Computed values

reaction Si2H6* → 2 SiH3* on Ru/Si-terminated CsCl-type RuSi(110) precovered with 2.1 tmm per nm², 0.97 nm² cell, tmm: trimethylenemethane; rev-vdW-DF2; silicon–silicon distance in the transition structure (bond being broken): 3.14 Å; magnitude of the TS imaginary frequency with the slab atoms held fixed: 287 cm⁻¹; net atomic Bader charges summed over the adsorbate in the transition state: 0.13 e; ZPE correction to E_a,fwd: -0.03 eV
amorphous In-Ga-Zn oxide (In:Ga:Zn = 3:1:1), In atom (bonded to 5 O; to 6 O without the defect; 3.96 Å from the defect) at interstitial H (charge -1; as a hydroxyl; nearest metals Ga at 2.6 Å, Ga at 2.7 Å, In at 2.7 Å, In at 2.8 Å and In at 3.2 Å); LAK on r2SCAN geometries (remark: such values missed their lab check, which had only other elements; a learned potential made the glass; metals trap two of the electrons, and in HSE06 such forms are almost never as stable as charge +1); ¹¹⁵In nuclear quadrupole coupling constant (C_Q): -334 MHz
clean hexagonal La2O3(0001) slab, ordered monolayer of the sulfonic acid C8H18O3S (R-SO3H → RSO3* + H*, R = octyl, H* on a surface anion), 3.74 molecules per nm², 2 per cell; r2SCAN+rVV10 on rev-vdW-DF2 geometries (remark: this kind of calculation missed its lab check; such changes were mostly too negative; includes a rearrangement of the surface); work function change upon coating (vacuum level shift, no band bending): -0.25 eV
gallium mononitride, K_Ga, charge 0, spin 1, about Cs symmetry, nucleus: K with 5 N at 2.35 to 3.05 Å, part of the defect, 2.35 Å from the atom with the most spin; HSE06 (remark: the sign means little, as η is near 1); quadrupole coupling constant C_Q of ³⁹K: 4.80 MHz; quadrupolar asymmetry parameter η_Q: 0.98